amorphous oxide with a metal composition of In:Ga:Zn = 2:1:3, nearest metal to an H on metal at an O vacancy holding one H (charge -1; with two electrons trapped on metals); HSE06 on r²SCAN geometries (remark: such values missed their lab check, which had only other elements; a learned potential made the glass; most sites may ionize in a larger cell; some sites aren't minima in HSE06; some sites include a lasting rearrangement of the glass; most sites are probably less stable than at charge +1); average magnitude of C_Q = e²qQ/h for ¹¹⁵In over 8 sites where the species is In 255 MHz; lowest absolute value of C_Q(¹¹⁵In) across 8 sites occupied by indium 155 MHz; highest absolute value of C_Q(¹¹⁵In) across 8 sites occupied by indium 353 MHz; SD (1σ) of abs(C_Q) for ¹¹⁵In over 8 In sites 85 MHz; average absolute quadrupolar coupling constant C_Q of In-115, 3 sites bonded to 4 O and 1 H 258 MHz; average absolute quadrupolar coupling constant C_Q of In-115, 5 sites bonded to 5 O and 1 H 253 MHz
rhombohedral LaAlO3 [#167], Al-site Rh (RhAl); DD-RSH-CAM; r_min(Rh–O), charge state q = -1 2.03 Å; Rh displacement from the ideal lattice site, charge state -1 0.00 Å; r_min(Rh–O), charge state q = -2 2.14 Å; Rh displacement from the ideal lattice site, charge state -2 0.02 Å
a free-standing (100) film of 6 cation layers cut from α-PbO2-type (Pbcn) GeO2, indexed on a 4.3 × 5.3 × 4.8 Å cell, with 3 H2O taken up on each face per 25 Å² cell; LDA on r²SCAN+rVV10 geometries (remark: the same calculation in r2SCAN+rVV10 missed its lab check); specific surface energy (mean of both faces, relative to the crystal and free H2O at 0 K) -1.31 J m⁻²; binding energy per adsorbed H2O relative to the pristine film (negative for favorable binding) -1.708 eV
H-terminated Ge(110) (one H per surface Ge atom), etch step (*Ge)(*GeH)2Ge(OH) + H2O(g) + NH3(g) → (*GeH)2Ge(OH)2 + *GeH + NH3(g) (H2O breaking the Ge-Ge back bond, with NH3 as the proton's relay), 1.36 nm² cell; rev-vdW-DF2//r²SCAN+rVV10 (remark: r2SCAN+rVV10 missed its lab check on barriers; a higher saddle may lie on the way; the saddle covers only a later part of the step; the saddle covers only part of the step); reverse activation energy relative to the adsorbed products 0.76 eV
HfSiO4 [#141], O-site vacancy next to O-site F (VO–FO), charge 0, spin 1/2, about Cs symmetry, nucleus: Hf with 1 F at 2.06 Å and 7 O at 2.07 to 2.29 Å, 4.36 Å from the atom with the most spin; DFT-HSE06 (remark: hardly checked against measurements for such a metal; this charge is never the stable one; the orbital term is left out, and may be large; the isotropic part lacks core polarization); isotropic hyperfine coupling constant of ¹⁷⁷Hf 17.7 MHz; ¹⁷⁷Hf dipolar HFC A_dip (A∥ = A_iso + 2A_dip) 1.08 MHz
clean (001) surface of InAs in the β2(2×4) structure, reaction Zn(CH3)2(g) → ZnCH3* + CH3* (dissociative adsorption; ZnCH3 goes to the As atom and CH3 to the In atom) at a threefold atom at the trench's edge and the dimer atom that it bears (bare In and bare As), 2.96 nm² cell; r²SCAN+rVV10; TS distance between the Zn and As atoms that become bonded 2.51 Å; TS distance between the C and In atoms that become bonded 2.38 Å; TS bond length of the Zn–C bond that is cleaved 2.22 Å; lower bound on the magnitude of the imaginary frequency at the transition state 47 cm-1
methyl-terminated OSG (SiCOH) with Me/Si = 1.0 (Si22C22O33H66 cell), reaction Si-CH3 + H2S → Si-SH + CH4 of one molecule with one Si-CH3 bond, at one 1.84 Å bond picked for a low transition state, with the attacked Si bonded to 3 O and 1 C, and the leaving C to 3 H and 1 Si at angles of 111°, 111° and 112° to the bond; r²SCAN+rVV10 (remark: this method missed its lab check on reaction energies; the glass is a bond-switching model); E_products − E_reactants (free molecule and empty glass as reactants, byproduct removed to the gas phase) -0.69 eV
amorphous In2O3, O atom (bonded to 4 In; 3.48 Å from the defect) (the higher in coupling of 2 such) at an O vacancy (charge +2; the missing O was bonded to 3 In; nearest metals In at 2.2 Å, In at 2.3 Å, In at 2.4 Å, In at 3.1 Å and In at 3.2 Å); LAK on r²SCAN geometries (remark: such values missed their lab check; a learned potential made the glass; the sign means little, as η is near 1); C_Q(¹⁷O) 2.28 MHz
polar orthorhombic (Pca21) Hf0.25Zr0.75O2 with La on 12.5% of the cation sites and compensating vacancies on 3.12% of the O sites, stress-free, one quasi-random Zr21Hf7La4O62 cell, single domain, axis 1 the long one and 3 along the polarization as counted from fluorite; DFT-r2SCAN (remark: not checked against measurements; the polar phase is strongly distorted); C11 274 GPa; C22 367 GPa; C33 355 GPa; C23 128 GPa; C13 89 GPa; C12 111 GPa
amorphous oxide with a metal composition of In:Ga:Zn = 1:1:2, O atom (neighbours Zn at 2.00 Å (which has 4 O), Zn at 2.02 Å (4 O), Zn at 2.03 Å (4 O), In at 2.17 Å (6 O); 3.62 Å from the defect) at an O vacancy with one H 3.4 Å away (charge -1; as H on metal; the missing O was bonded to 1 Ga and 3 Zn; the metals nearest to the vacant site are Zn at 1.5 Å, Ga at 1.6 Å, Zn at 2.8 Å, Zn at 3.3 Å and Zn at 3.4 Å); LAK on r²SCAN geometries (remark: such values missed their lab check; a learned potential made the glass; metals trap two of the electrons, and in HSE06 such forms are almost never as stable as charge +1); C_Q(¹⁷O) -1.31 MHz; quadrupole asymmetry parameter η 0.50
HO2⁻-mediated oxidation of the Si-Si bond of Si(OH)3-Si(SiH3)(GeH3)2 (cluster model for SiGe) in water, 3 further explicit waters, etchant at 1 mol/L, multistep oxidation; ωB97M-V/C-PCM//B3LYP-D4 (remark: this method missed its lab check; the change with temperature is unreliable); per-bond log10 TST rate (rate in s⁻¹) for 1 M etchant at T = 80 °C 7.8
pristine (100) face of TiN, ordered monolayer of the alkyne C8H6 (R-C≡CH → RCC* + ½ H2, R = phenyl); r²SCAN+rVV10 on rev-vdW-DF2 geometries (remark: this kind of calculation missed its lab check); surface density that minimises the energy per adsorbed molecule (3.2, 3.74 and 4.48 compared) 3.20 molecules/nm²
parallel-aligned van der Waals bilayer of WSi2N4 with an AbBcBbA bottom layer and a BcCaCcB top layer, under a vertical pressure of 8 GPa, sites lettered from the bottom, anions in capitals; HSE06 on r²SCAN+rVV10 geometries (remark: not checked against measurements); valence band edge E_v at the zone centre relative to the vacuum above the top surface -5.009 eV; share of the VBM partial charge density in layer 1 from the bottom 97 %; share of the VBM partial charge density in layer 2 from the bottom 3 %; CBM energy at the K point referenced to the top-surface vacuum level -2.755 eV; fraction of the CBM state localized on layer 1 from the bottom 0.00 %; fraction of the CBM state localized on layer 2 from the bottom 100 %
Hf0.5Zr0.5O2 (orthorhombic) between two W(001) contacts, Zr atom (bonded to 6 O at 2.07 to 2.53 Å and 1 H at 2.31 Å; bonded to the added H; 2.5 Å into the orthorhombic Hf0.5Zr0.5O2 from the electrode's outer plane that the polarization points away from) at interstitial H (1.5 Å into the orthorhombic Hf0.5Zr0.5O2 from the electrode's outer plane that the polarization points away from) in a stack; PBEsol ΔSCF on r²SCAN geometries (remark: atoms' shifts narrowly missed their lab check; one small model of the interface; without the defect, a final state screened by an electron from the metal, up to 1 eV under the poorly screened one; a final state screened by an electron from the metal, up to 1 eV under the poorly screened one); Zr 3d core-level shift relative to the same atom in the defect-free structure 0.21 eV; Zr 3d core-level shift in the initial-state approximation, with respect to the same atom in the absence of the defect 0.12 eV; final-state relaxation contribution to the Zr 3d BE shift vs. the same atom with no defect 0.09 eV
surface reaction MoO2Cl2_ad → MoOCl2_ad + O_ad on Si-terminated Mo3Si(110) in the presence of 5.9 coadsorbed I per nm², 1.35 nm² cell; harmonic transition-state theory on rev-vdW-DF2 (remark: this method missed its lab check on clean surfaces' barriers; the barrier may be far too high, as the path may not begin at the reactant's lowest pose; the saddle has no imaginary mode on a rigid slab; the layer rearranges into a higher form than its reference, and a lower one may exist; may be too fast, as any rise to the separated fragments isn't counted); log10(k_f/s⁻¹) at 200 °C 5.7; log10(k_f/s⁻¹) at 300 °C 6.9; log10(k_f/s⁻¹) at 400 °C 7.7; common logarithm of the reaction probability per surface collision from the gas phase at 300 °C, layer blocking not included -6.6
germanium monovacancy near the interface of HfO2 with the (001) face of germanium, 3.2 Å into the Ge from interface 1, the upper (001) face of Ge against HfO2, at a site bonded to 4 Ge; DFT-r2SCAN (remark: one site in one model; one charge is only metastable; includes a wider rearrangement of the stack; not converged with the cell's size; the same calculation in HSE06 missed its lab check); Fermi energy relative to the Ge VBM at which charge states -1 and -2 are equally stable 0.81 eV
H3O⁺-assisted aqueous hydrolysis of the Hf-O bond in the Hf silicate cluster Hf(OH)3-OSi(OH)3, 3 further explicit waters, etchant at 1 mol/L, hydrolysis; ωB97M-V/SMD//B3LYP-D4 (remark: this method missed its lab check; the metal has fewer neighbors than in many solids, so may react far more easily than its film; the metal may hold too few waters; ωB97M-V's barriers on metals are below measured ones; forms with a further bridge, which can be much lower, were left out); overall free-energy barrier ΔG‡ (25 °C, largest climb from the reactants or any earlier minimum) 53.9 kJ/mol; per-bond log10 TST rate (rate in s⁻¹) for 1 M etchant at T = 25 °C 3.4
α-Al2O3 [R-3c], Mo on Al's site, net spin 0 μB at charge +3 and 1 μB at charge +2; HISS; offset ΔQ of the potential energy curve minima for charge states +3 and +2 1.28 amu^½ Å; peak atomic displacement for the +3/+2 charge-state pair 0.12 Å
AlHCl* → AlCl* + H* on the Al-terminated NiAl(100) surface; rev-vdW-DF2 (remark: this method puts whole depositions too far uphill); reaction energy relative to isolated adsorbed species, without coadsorbate interactions -0.30 eV
TaN [#225], decohesion between adjacent (111) planes, cut between atomic planes 1.27 Å apart, with Ta outermost on one side and N on the other; PBEsol on rescaled r²SCAN geometries (remark: not checked against measurements; in r2SCAN the structure is unstable, or nearly so, even before it's strained; may depend on the slab's thickness; the slab may have begun to change phase, so it may depend on the thickness; the clean faces are a reconstruction, which may need heat to form; the slab has begun to turn into another phase); relaxed W_sep (1×1 cell, total for the two surfaces) 4.00 J m⁻²
amorphous oxide with a metal composition of In:Ga:Zn = 2:3:1, O atom (bonded to 1 In and 2 Ga; 2.81 Å from the defect) at an O vacancy holding two H (charge +2; as one H on metal and a hydroxyl; the missing O was bonded to 2 In and 1 Ga; nearest metals Ga at 1.8 Å, In at 2.1 Å, In at 2.5 Å, Ga at 2.9 Å and Zn at 3.1 Å); DFT-r2SCAN (remark: such values missed their lab check; a learned potential made the glass); C_Q(¹⁷O) 5.73 MHz; quadrupole asymmetry parameter η 0.11
aqueous cleavage of the Si-Sb bond of SiH2(OH)-SbH2 (a cluster model of antimony-doped silicon) by OH⁻ with N(CH3)4⁺, 3 further explicit waters, etchant at 1 mol/L, its parts already together, an alternative to the lowest path found, associative path; LC-ωPBE-D3(BJ)/SMD//B3LYP-D4 (remark: this method missed its lab check); overall free-energy barrier ΔG‡ (25 °C, largest climb from the reactants or any earlier minimum) 61.3 kJ/mol
hexagonal La2O3 [#164], H at an interstitial site next to La-site Y (H(i)–Y(La)), charge -1; DFT-r2SCAN (remark: such values missed their lab check); O 1s E_B(defective) − E_B(pristine) in the initial-state picture for an atom 4.9 Å from the defect centre -0.08 eV; O 1s E_B(defective) − E_B(pristine) in the initial-state picture for an atom 5.0 Å from the defect centre -0.06 eV
Ta5N6 [#193], Ta-site Hf (HfTa), the lowest of the inequivalent sites; PBEsol on r²SCAN geometries (remark: not checked against measurements); Hf impurity formation energy, referenced to bulk Hf and bulk Ta -1.71 eV
amorphous oxide with a metal composition of In:Ga:Zn = 1:3:6, metal with a share of the trapped electrons at an O vacancy holding one H (charge -1; with two electrons trapped on metals); r²SCAN ΔSCF (remark: not checked against measurements; a learned potential made the glass; most sites may ionize in a larger cell; some sites aren't minima in HSE06; some sites include a lasting rearrangement of the glass; most sites are probably less stable than at charge +1); 1σ of the In 3d CLS (N = 8 sites with In as that atom) 0.30 eV
TS of the oxidative addition RuCl2(CO)2(g) + HI(g) → RuHCl2I(CO)2(g), singlet path, step 1 of 2; ωB97X-D3(BJ); absolute value of the imaginary frequency 738 cm-1; Hirshfeld charge of the first reactant fragment -0.17 e
amorphous Ga-Zn-O with Ga:Zn = 1:1, Ga atom (bonded to 4 O; 3.54 Å from the defect) at interstitial H (charge -1; as H on metal; nearest metals Zn at 1.7 Å, Zn at 1.7 Å, Ga at 2.6 Å, Ga at 3.0 Å and Zn at 3.4 Å); DFT-r2SCAN (remark: not checked against measurements; a learned potential made the glass; the structure isn't a minimum in HSE06; usually not the lowest form at this charge; without the cell's charged background, about 0.2 eV higher per unit of positive charge; with the core hole its sign may differ); initial-state Ga 1s binding energy relative to the average for gallium in the defect-free film 0.26 eV; ΔE_B(Ga 1s, initial state) with respect to the same site in the defect-free cell 0.05 eV
amorphous oxide with a metal composition of In:Ga:Zn = 1:4:1, O atom (bonded to 2 In and 1 Ga; 3.89 Å from the defect) at an O vacancy holding one H (charge -1; as H on metal; the missing O was bonded to 1 In, 2 Ga and 1 Zn; nearest metals Zn at 2.1 Å, In at 2.2 Å, Ga at 2.2 Å, Ga at 2.8 Å and Zn at 3.1 Å); DFT-r2SCAN (remark: such values missed their lab check; a learned potential made the glass; it may ionize in a larger cell; metals trap two of the electrons, and in HSE06 such forms are almost never as stable as charge +1); C_Q(¹⁷O) 4.89 MHz; quadrupole asymmetry parameter η 0.38
an O vacancy with added H near the interface of amorphous ZrO2 on amorphous Al2O3, 0.9 Å into the amorphous Al2O3 from interface 1; DFT-r2SCAN (remark: one site in one model; includes a wider rearrangement of the stack; a nearby site is lower; a lower state of another sort isn't counted; not checked against measurements); binding energy E_b referenced to an isolated H atom, positive for a bound state, with the defect charge unchanged at +1 3.59 eV
4H-SiC [P63mc], Al on Si's site next to Al on Si's site, 4H polytype, charge -1, spin 1/2, on the hexagonal site of Si and the hexagonal site of Si, about Cs symmetry, nucleus: Si with 4 C at 1.83 to 1.90 Å, 1.83 Å from the atom with the most spin, mean of 2 alike; PBEsol on HSE06 geometries (remark: the isotropic part lacks core polarization); ²⁹Si isotropic hyperfine coupling constant 11.3 MHz; silicon-29 dipolar hyperfine coupling constant (A∥ − A_iso)/2 0.00 MHz
reaction Ni(tmeda)Cl2* → NiCl2* + tmeda* on Ni/Si-terminated NiSi(111) precovered with 3.9 I per nm², 1.54 nm² cell, tmeda: tetramethylethylenediamine; harmonic transition-state theory on RPBE//rev-vdW-DF2 (remark: the path may rise further; any barrier to entering the layer is left out; only an estimate, as no saddle converged; may be too fast, as any rise to the separated fragments isn't counted; may be bound too weakly, as this method favours another spin); common logarithm of the reaction probability per surface collision from the gas phase at 300 °C, layer blocking not included -16.3
reaction Ta((CH3)3CN)(N(CH3)2)* → Ta(N(CH3)2)* + (CH3)3CN* on Al-terminated Al3Ta(110) precovered with 17.2 Al per nm², 1.4 nm² cell; harmonic transition-state theory on r²SCAN+rVV10//rev-vdW-DF2 (remark: the same calculation in rev-vdW-DF2 missed its lab check on clean surfaces' barriers; the surface itself rearranges; an adsorbed state may be short-lived; the barrier may be too high, as the path starts above the reactants' lowest state; the saddle has no imaginary mode on a rigid slab; a lower path, on which other bonds change too, may exist); log₁₀(k_−1/s⁻¹), reverse step, per site with θ = 1 for each reacting adsorbate, T = 300 °C 2.1